Task: estimate the G0W0 with spin-orbit coupling result for SiTeS [P21/c].
Answer: calculated energy band gap 3.26 eV

Q: What does HSEsol give for HfGeO₄ [C2]?
A: The calculated energy band gap is 5.04 eV.